r2SCAN+U predicts that CsLiUBr6 [P-31c] has a 5p-projected electron count per Cs site in the occupied bands of 6.0, a Cs 5p-band center vs. VBM (occupied states) of -7.24 eV, a 6d-projected electron count per U site in the occupied bands of 2.2, a 5f-projected electron count per U site in the occupied bands of 2.8, a U 5f-band center vs. VBM (occupied states) of -0.65 eV and a 4p-projected electron count per Br site in the occupied bands of 5.4. r2SCAN+rVV10 predicts that rock-salt NdBi has a 5d-projected electron count per Nd site in the occupied bands of 2.0, a 6s-projected electron count per Bi site in the occupied bands of 1.6, a centre of gravity of the occupied Bi 6s states with respect to the Fermi energy of -10.57 eV, a 6p-projected electron count per Bi site in the occupied bands of 3.8 and a centre of gravity of the occupied Bi 6p states with respect to the Fermi energy of -2.04 eV. DFT (r2SCAN) predicts that Fe₂Ni₃Rh [Cmmm, #65] has a 3d-projected electron count per Fe site in the occupied bands of 6.6, a centre of gravity of the occupied Fe 3d states with respect to the Fermi energy of -3.45 eV, a 3d-projected electron count per Ni site in the occupied bands of 8.8, a centre of gravity of the occupied Ni 3d states with respect to the Fermi energy of -2.36 eV, a 4d-projected electron count per Rh site in the occupied bands of 8.4 and a centre of gravity of the occupied Rh 4d states with respect to the Fermi energy of -3.13 eV. DFT (r2SCAN) predicts that Mg₂ScTaO₆ [R3, #146] has a 3d-projected electron count per Sc site in the occupied bands of 1.2, a Sc 3d-band center vs. VBM (occupied states) of -2.34 eV, a 5d-projected electron count per Ta site in the occupied bands of 2.3, a Ta 5d-band center vs. VBM (occupied states) of -3.45 eV, a 2p-projected electron count per O site in the occupied bands of 5.1 and an O 2p-band center vs. VBM (occupied states) of -1.83 eV. DFT (r2SCAN) gives LiAg₄Cl₇ [Cm, #8] a 4d-projected electron count per Ag site in the occupied bands of 9.7, a centre of gravity of the occupied Ag 4d states with respect to the Fermi energy of -2.77 eV, a 3p-projected electron count per Cl site in the occupied bands of 5.5 and a centre of gravity of the occupied Cl 3p states with respect to the Fermi energy of -2.78 eV. DFT (r2SCAN) predicts that La₂Ni₃Sb₄ [P4̄m2, #115] has a 5s-projected electron count per Sb site in the occupied bands of 1.6, a centre of gravity of the occupied Sb 5s states with respect to the Fermi energy of -9.96 eV, a 5p-projected electron count per Sb site in the occupied bands of 3.5 and a centre of gravity of the occupied Sb 5p states with respect to the Fermi energy of -3.48 eV. DFT (r2SCAN) predicts that Nb3C2S [P63/mmc] has a 4d-projected electron count per Nb site in the occupied bands of 4.0, a centre of gravity of the occupied Nb 4d states with respect to the Fermi energy of -4.20 eV, a 2p-projected electron count per C site in the occupied bands of 3.2, a centre of gravity of the occupied C 2p states with respect to the Fermi energy of -4.69 eV, a 3p-projected electron count per S site in the occupied bands of 4.4 and a centre of gravity of the occupied S 3p states with respect to the Fermi energy of -5.85 eV. DFT (r2SCAN) gives Sc₅Mg₄Ag [P4/mmm, #123] a 3d-projected electron count per Sc site in the occupied bands of 2.0, a centre of gravity of the occupied Sc 3d states with respect to the Fermi energy of -1.01 eV, a 4d-projected electron count per Ag site in the occupied bands of 9.7 and a centre of gravity of the occupied Ag 4d states with respect to the Fermi energy of -5.29 eV.